r2SCAN gives Fe-57 Moessbauer spectrometry of orthorhombic Ti$_{6}$FeRu$_{5}$ intermetallic (space group Immm) a Fe isomer shift δ (vs. α-Fe) of -0.09 mm/s, a Mössbauer quadrupole splitting of iron of -0.05 mm/s, a principal EFG component V$_{zz}$ at the Fe site of -0.30 ×10²¹ V/m² and a η$_{Q}$(Fe) of 0.71.